Calculated properties

monoclinic Tl3Sc2US6 (space group C2/m); DFT (r2SCAN); distance to the next valence band of its spin: 0.00 eV
VP$_{5}$O$_{15}$ (space group P2$_{1}$/m, monoclinic); r2SCAN+rVV10; bulk modulus: 27 GPa
β-indium iodate; r2SCAN+rVV10; field gradient Vzz (In): 1.89 ×10²¹ V/m²; field gradient's asymmetry (In): 0.00; quadrupole coupling size (In): 35.2 MHz; highest NQR line (In): 5.87 MHz; field gradient Vzz (I): -58.3 ×10²¹ V/m²; field gradient's asymmetry (I): 0.16
RuZn$_{2}$Si (space group P6$_{3}$/mmc, hexagonal); DFT (r2SCAN); wavelength (dip in reflectance): 720 nm; reflectance (dip in reflectance): 36 %
NiPt$_{2}$Te$_{6}$ (space group C2/m, monoclinic); r2SCAN+rVV10; interband ε2 (0.5 eV): 21; interband ε2 (0.75 eV): 20; interband ε2 (1 eV): 21; interband ε2 (1.25 eV): 21; interband ε2 (1.5 eV): 21; interband ε2 (2 eV): 22
CsZnH$_{3}$ (space group P2$_{1}$/c, monoclinic); r2SCAN shifted to the HSE06 gap; refractive index at 589 nm (perpendicular to the bc plane): 1.74; refractive index at 589 nm (along c): 1.74; refractive index at 589 nm (along b): 1.75
ScMgZr$_{2}$ (space group P4mm, tetragonal); DFT (r2SCAN); interband ε2 (3 eV): 12; interband ε2 (5 eV): 5.7
KScGeS$_{4}$ (space group P2$_{1}$/m, monoclinic); r2SCAN + spin-orbit coupling; valence spin splitting: 0.00 meV; valence spin splitting coefficient α: 0.00 eV Å; conduction spin splitting: 0.00 meV; conduction spin splitting coefficient α: 0.00 eV Å
HoTmO2(CN2) (space group P3m1); DFT (r2SCAN); distance to the next valence band: 0.00 eV
Ba$_{2}$CuAu$_{6}$Ge (space group R-3m, rhombohedral); DFT (r2SCAN); width of hyperbolic range: 0.00 eV; mean interband ε2 from 800 to 2500 nm: 25
C$_{4}$H$_{6}$DyFO$_{6}$ (space group C2/m, monoclinic); r2SCAN+rVV10; electron mass (along b): 1.1 m_e; electron mass (at 10° from a): 1.6 m_e; electron mass (at 10° from the normal to the ab plane): 4.6 m_e
La$_{2}$Fe$_{5}$Si$_{4}$ (space group Fmmm, orthorhombic); DFT (r2SCAN); bulk modulus: 102 GPa
C$_{16}$H$_{24}$CoN$_{2}$O$_{14}$S$_{2}$ (space group P-1, triclinic); r2SCAN+rVV10; electron effective mass: 5.50 electron masses
Ag2ZnP2O7 (space group P42/mnm); DFT (r2SCAN); mean Bader charge (Ag): 0.76 e; mean Bader charge (Zn): 1.41 e; mean Bader charge (P): 3.86 e; mean Bader charge (O): -1.52 e
MoCo3Ga2 (space group P4/mmm); DFT (r2SCAN); field gradient Vzz (Mo): 4.46 ×10²¹ V/m²; field gradient's asymmetry (Mo): 0.00; quadrupole coupling size (Mo): 2.37 MHz; highest NQR line (Mo): 0.712 MHz; field gradient Vzz (Ga): -1.56 ×10²¹ V/m²; field gradient's asymmetry (Ga): 0.00
Mg$_{2}$Pd$_{2}$Au$_{3}$ (space group C2/m, monoclinic); DFT (r2SCAN); bulk modulus: 127 GPa